Calculated properties

We ran DFT-PBEsol on the (11-20) surface of HgZn4Se3Te2 (space group R3m) (6.2 Å film) and found that its mean NN distance is 2.477 Å, its film thickness measured between the outermost atomic centers is 5.146 Å and its minimum interatomic distance is 2.381 Å.
We ran r2SCAN+D3(BJ) on Ca at the Y position (site 3 of 3) in Y3In2Al2GaN8 (space group Cm, No. 8) (1 of 6 replaced) and found that its theoretical largest gap near EF is 1.835 eV and its theoretical occupied-unoccupied gap is 0.000 eV.
When the Au2Ag (0001) surface (space group P-3m1, No. 164) (7.0 Å thick film) is calculated with EAM (force field), the specific surface energy is 1.12 J/m2.
We ran DFT (LDA) on ordered Sc0.75Al0.25N (space group Pm-3m, No. 221) and found that its formation energy is -2.03 eV per atom.
When a thin film exposing the (11-20) face of NaBiS2 (approx. thickness: 8 Å, orientation: {110} (parent cubic basis), substitution: Y for outermost Bi) is calculated with LAK, the theoretical Eg (direct) is 3.268 eV.
We ran DFT (r2SCAN) on the TiNbB2 (010) surface (space group Amm2, No. 38) (4.9 Å thick film) and found that its theoretical Eg is 0.00 eV.
We ran DFT (LDA) on a neutral Si monovacancy (site 3 of 3) in SnSi3CGe3 (space group P1, No. 1) (32 atoms/cell) (remark: doubtful) and found that its total spin moment ms of the cell is 0.421 μ_B and its largest on-site spin moment is 0.120 μ_B.
Measurements on ZnGeP2 (I-42d) find an electron affinity of 3.58 eV. When the chalcopyrite ZnGeP2 (110) surface (space group I-42d, No. 122) (5.8 Å thick film) is calculated with DFT-PBEsol, the electron affinity (EA) is 5.15 eV.